DFT results

## hexagonal InGeSb (P6_3mc), using the InSnSb cell parameters
PBEsol results
lowest optical-branch frequency at the BZ center (negative for an imaginary mode): 36.56 cm⁻¹

## rhombohedral ordered AlP0.5Sb0.5 (R3m)
r2SCAN results
mean atomic volume: 24.8 Å³/atom

## ScAlN2 (P4/nmm)
PBEsol results
mean atomic volume: 9.9 Å³/atom

## cubic ordered Sr0.5Ba0.5 (Pm-3m)
TM results
electronic DOS in a window of about ±0.2 eV centered on the Fermi energy: 1.540 states/eV per atom
Fermi velocity averaged over the Fermi surface: 2.460 10⁵ m/s

## BeCdSe2 (Cm), -2.25% biaxial strain in the (010) plane, other dimensions held
PBEsol results
remark: doubtful: two programs disagree under PBEsol
E(ε) − E(0): 11.22 meV/atom

## monoclinic Ba2CN2BrI (Cm), at a pressure of 3 GPa
HSE06 results
calculated direct band gap: 5.066 eV

## tetragonal ScCdAg2 (P4mm)
r2SCAN results
D_calc: 8.005 g cm⁻³
mean nearest-neighbour distance: 2.889 Å
unit-cell parameter a: 3.450 Å
c-axis length: 6.502 Å
average nearest-neighbor distance at the 14-coordinate Cd site: 3.149 Å

## C15 TaCr2, (111) in-plane biaxial strain of +2.25%, no out-of-plane cell relaxation
PBEsol results
lowest optical-branch frequency at the BZ center (negative for an imaginary mode): 140.3 cm⁻¹

## monoclinic WV2S2Se4 (Cm)
r2SCAN+D3(BJ) results
electronic DOS in a window of about ±0.2 eV centered on the Fermi energy: 0.206 states/eV per atom
spin polarisation of the electronic states near the Fermi level: -3.23 %
max. atomic spin moment m_s: 1.115 μB

## monoclinic Cd2Mg4SOTe4 (C2)
PBEsol results
compression modulus: 44 GPa

## elpasolite Na2LiAlH6
LDA results
calculated energy gap: 2.31 eV

## monoclinic ordered In0.25Al0.75Bi (Cm)
PBEsol results
formation enthalpy: 0.10 eV per atom

## rhombohedral Ga7P3N2Sb2 (R3m)
PET-OMat-S (machine-learned potential) results
single-crystal elastic constant C11: 73.49 GPa
single-crystal elastic constant C12: 58.83 GPa
single-crystal elastic constant C13: 56.47 GPa
single-crystal elastic constant C33: 126.2 GPa
single-crystal elastic constant C44: -24.04 GPa

## trigonal ordered In0.25Ga0.75P0.75Sb0.25 (P3m1), at a pressure of 3 GPa
PBEsol results
remark: without LO-TO splitting
highest-frequency Γ mode without LO–TO splitting: 379 cm⁻¹

## rhombohedral ordered ZnS0.6Te0.4 (R3m)
Stillinger-Weber (force field) results
mean atomic volume: 23.3 Å³/atom

## C54 RuAl2, -0.75% [010] uniaxial strain
PBEsol+DMFT results
largest screened d-shell local moment in the paramagnetic phase: 0.050 μB
instantaneous d-shell moment (maximum over sites): 1.397 μB